Calculated properties

ScPt2Zn in I4/mmm, neutral Zn vacancy, 32-atom cell, from the pure elements
functional: HSE06
remark: doubtful: it includes the strain energy of another functional's geometry
defect formation energy: 1.53 eV

Y2AuCuSi2 in P-6m2, No. 187, (11-20) surface, 8.3 Å thin film
functional: r2SCAN+SOC
remark: doubtful: it includes the strain energy of another functional's geometry
surface energy: 1.56 J/m2

InCdGaF6 in P312, No. 149, sulfur substitutional on fluorine, 1 of 18 replaced
functional: r2SCAN
calculated widest gap near the Fermi level: 1.542 eV
calculated gap between filled and empty levels: 0.407 eV

HfZrSi2 in P4/mmm, (110) surface, 8.0 Å film
functional: PBEsol
calculated band gap: 0.00 eV

SbAsS3 in Pnma, No. 62, mercury substitutional on antimony, 1 of 8 replaced
functional: PET-MAD-S 1.6 (machine-learned potential)
remark: doubtful: it includes the strain energy of another functional's geometry
substitution energy: 0.60 eV

RuSn2 in I4/mcm, (100) surface, 12.7 Å film
functional: HSE06
density of states within about 0.2 eV of the Fermi level: 0.517 states/eV per atom

LaCoGeN in P4/nmm, No. 129, (100) surface, 5.7 Å thin film
functional: r2SCAN
work function: 2.75 eV

MoPtNi2 in I4/mmm, No. 139, (100) surface, 9.3 Å thin film
functional: LDA
remark: doubtful: it includes the strain energy of another functional's geometry
surface energy: 2.90 J/m2

Ti5O2 in C2/c, No. 15, (001) surface, 5.4 Å thin film
functional: r2SCAN
density of states within about 0.2 eV of the Fermi level: 0.847 states/eV per atom

Th4CuAg3As4O4 in I-42m, No. 121
functional: MACE-MPA-0 (machine-learned potential)
transverse speed of sound in a polycrystal: 2.368 km/s
elastic Debye temperature: 301.1 K

Sc5GeSe2S3 in C2/m, No. 12
functional: r2SCAN+SOC
energy of formation: -1.92 eV/atom

IrIn2BiO8 in Cmmm, (010) surface, 6.9 Å film
functional: PBEsol
remark: not the ground state
work function: 6.23 eV